Calculated properties

Crystal	Space group	Case	Theory	Remark	Result
La2FeGaC	P4/mmm, #123	on the lattice of Sc2FeGaC	HISS	-	D(E) averaged from about 0.2 eV below to about 0.2 eV above EF 0.524 states/eV per atom; electron spin polarization in an energy window around EF 28.39 %; maximum local spin moment 2.333 Bohr magnetons
Ag4CuIn	F-43m, #216	-	DFT (LDA)	-	D(E) averaged from about 0.2 eV below to about 0.2 eV above EF 0.336 states/eV per atom
SrAgAl3Ga3	P4mm, #99	-0.5% biaxial strain in the (100) plane	DFT (PBEsol)	doubtful	D(E) averaged from about 0.2 eV below to about 0.2 eV above EF 0.245 states/eV per atom
Ce2NiRh5B2	I4/mmm, #139	-	optPBE-vdW	-	D(E) averaged from about 0.2 eV below to about 0.2 eV above EF 1.443 states/eV per atom; electron spin polarization in an energy window around EF 79.88 %; maximum local spin moment 0.474 Bohr magnetons
LaMnIn5	P4/mmm, #123	+0.5% biaxial strain in the (100) plane	WC	-	D(E) averaged from about 0.2 eV below to about 0.2 eV above EF 0.601 states/eV per atom; electron spin polarization in an energy window around EF -25.67 %; maximum local spin moment 3.040 Bohr magnetons
Ti3V2N4	C2/m, #12	at 8 GPa	HISS	-	D(E) averaged from about 0.2 eV below to about 0.2 eV above EF 0.145 states/eV per atom
SrIn4As2	C2/m, #12	-	N12	-	D(E) averaged from about 0.2 eV below to about 0.2 eV above EF 0.393 states/eV per atom
Cu3SbTe4	I-42m, #121	+2% biaxial strain in the (001) plane	hybrid DFT (HSE06)	-	D(E) averaged from about 0.2 eV below to about 0.2 eV above EF 0.117 states/eV per atom
YNiAu4	F-43m	-	DFT (PBEsol)	-	D(E) averaged from about 0.2 eV below to about 0.2 eV above EF 0.651 states/eV per atom
TiIrCu4	F-43m, #216	+2.4% biaxial strain in the (001) plane	hybrid DFT (HSE06)	-	D(E) averaged from about 0.2 eV below to about 0.2 eV above EF 0.646 states/eV per atom; strain energy Es 13.21 meV atom⁻¹; mean in-plane normal stress in the tension-positive convention 6.539 GPa
La2Rh4CoAs3	P-4m2	-	DFT (r2SCAN)	-	D(E) averaged from about 0.2 eV below to about 0.2 eV above EF 0.566 states/eV per atom
TaFeB	Cmcm, #63	at 8 GPa	HSE12s	-	D(E) averaged from about 0.2 eV below to about 0.2 eV above EF 0.236 states/eV per atom; electron spin polarization in an energy window around EF 1.08 %; maximum local spin moment 3.171 Bohr magnetons
Ca2PdAu3Ga2	P3m1, #156	-	HSEsol+SOC	-	D(E) averaged from about 0.2 eV below to about 0.2 eV above EF 0.404 states/eV per atom
Sc4Co3	R-3m, #166	on the lattice of Sc4Ir3	SOGGA11	-	D(E) averaged from about 0.2 eV below to about 0.2 eV above EF 0.792 states/eV per atom
Ba2AgPd3Al4	P-4m2, #115	-	DFT (LDA)	-	D(E) averaged from about 0.2 eV below to about 0.2 eV above EF 0.610 states/eV per atom
RhPd	I41/amd, #141	+1% uniaxial strain along [001]	DFT (PBEsol)	-	D(E) averaged from about 0.2 eV below to about 0.2 eV above EF 1.719 states/eV per atom; mean Fermi speed 3.061 10⁵ m/s; strain energy Es 0.962 meV atom⁻¹; uniaxial stress σ (positive in tension) 2.155 GPa